DFT results

| crystal | symmetry | case | method | remark | result | experiment |
|---|---|---|---|---|---|---|
| ZrS$_{2}$Br$_{2}$ | No. 12 | (001) plane strained biaxially by -1% | HSE06+D3 | - | computed E$_{g}$^dir 2.426 eV; strain energy 1.491 meV/atom; ⟨σ$_{∥}$⟩ (tension positive) -0.832 GPa | - |
| HgZn$_{3}$SeTe$_{3}$ | No. 160 | under 2 GPa pressure | HSE06 | - | computed E$_{g}$^dir 0.772 eV | - |
| ε-Bi2O3 | Pccn | -1.5% biaxial strain in the (100) plane | DD-r2SCANH | - | computed E$_{g}$^dir 3.775 eV | unstrained Bi2O3 (β, tetragonal, P-421c): band gap 2.58 eV |
| AuGaS$_{2}$ | No. 84 | - | HSE06 | - | computed E$_{g}$^dir 4.286 eV | - |
| Li2MgZnN2 | R3m | +1.5% shear strain between [11-20] and [1-100] | PBEsol+U | - | computed E$_{g}$^dir 1.484 eV | - |
| ScAlN$_{2}$ | No. 47 | - | HSE06 | - | computed E$_{g}$^dir 1.807 eV | - |
| zircon-type YVO$_{4}$ | - | - | HSE06 | - | computed E$_{g}$^dir 4.589 eV | optical gap 4.0 eV (absorption edge, approximate) |
| PbSnTe$_{2}$ | No. 160 | - | HSE06 | - | computed E$_{g}$^dir 1.374 eV | - |
| Cs$_{2}$RbRhF$_{6}$ | No. 148 | shear strain of +2.25% between the [11$\bar{2}$0] and [0001] directions | optB86b-vdW | - | computed E$_{g}$^dir 2.201 eV | - |
| CdHg$_{5}$S$_{2}$Se$_{4}$ | No. 1 | +1% biaxial strain parallel to (001), zero out-of-plane strain | HSE06 | - | computed E$_{g}$^dir 0.213 eV | - |
| Fr$_{2}$AgAsCl$_{6}$ | No. 225 | (001) plane strained biaxially by -1.2% | HSE06 | - | computed E$_{g}$^dir 3.220 eV | - |
| CdHg$_{3}$Te$_{4}$ | No. 121 | - | HSE06 | - | computed E$_{g}$^dir 0.274 eV | - |
| Sc$_{2}$Si$_{4}$O$_{11}$ | No. 2 | - | TASK | - | computed E$_{g}$^dir 5.724 eV | - |
| CaTl$_{2}$Te$_{4}$ | No. 66 | at the lattice parameters of CaIn$_{2}$Te$_{4}$ | TASK | doubtful: the gap is so narrow that the bands may be crossed or inverted | computed E$_{g}$^dir 0.414 eV | - |
| HfTi$_{2}$GeO$_{8}$ | No. 10 | - | N12 | - | computed E$_{g}$^dir 1.721 eV | - |
| AlB$_{2}$N$_{3}$ | No. 186 | (0001) plane strained biaxially by -0.5% | DD-RSH-CAM | - | computed E$_{g}$^dir 7.425 eV | - |
| Mg$_{3}$ZnO$_{4}$ | No. 221 | - | mTASK | - | computed E$_{g}$^dir 5.479 eV | - |
| PtSSe | No. 12 | - | vdW-DF-cx | - | computed E$_{g}$^dir 0.771 eV | - |
| Cs$_{2}$Sr$_{2}$PBi | No. 99 | +3% biaxial strain parallel to (100), zero out-of-plane strain | HSE06 | - | computed E$_{g}$^dir 1.299 eV | - |
| GaAl$_{2}$P$_{2}$As | No. 44 | - | LDA | - | computed E$_{g}$^dir 1.520 eV | - |
| HgGePAs | No. 24 | - | HSE06 | - | computed E$_{g}$^dir 0.215 eV | - |
| RbAgCl2 | P4/nmm | - | HSE06 | - | computed E$_{g}$^dir 3.861 eV | - |
| MgCu2SnTe4 | I-42m | - | PBE0 | - | computed E$_{g}$^dir 1.626 eV | - |
| h-BN-type MgO | - | (11$\bar{2}$0) plane strained biaxially by +0.75% | LDA | - | computed E$_{g}$^dir 3.345 eV | unstrained MgO (Fm-3m): band gap 7.8 eV (direct) |
| MgBePb$_{2}$As$_{4}$ | No. 82 | - | HSE06 | - | computed E$_{g}$^dir 0.355 eV | - |
| CdN$_{6}$ | No. 5 | uniaxially strained by -1.2% along [100] | r2SCAN | - | computed E$_{g}$^dir 2.747 eV | - |
| Cd$_{2}$SiO$_{4}$ | No. 121 | - | HSE06 | - | computed E$_{g}$^dir 4.063 eV | - |
| As2O3 | Pnma | - | HSE06+D3(BJ) | - | computed E$_{g}$^dir 3.495 eV | As2O3 (monoclinic, P21/c): band gap 4.0 eV |
| Lu2PbI2 | R-3m | -0.75% biaxial strain in the (0001) plane | r2SCAN | - | computed E$_{g}$^dir 0.857 eV | - |
| Se2Te | C2 | - | HSE06+D3 | - | computed E$_{g}$^dir 1.853 eV | - |
| CsKNaSb | P-3m1 | - | HSE06 | - | computed E$_{g}$^dir 0.964 eV | - |
| zinc-blende GaSb | - | under 4.5 GPa pressure | B3PW91 | - | computed E$_{g}$^dir 1.558 eV | GaSb (sphalerite, F-43m) at ambient pressure: band gap 0.72 eV |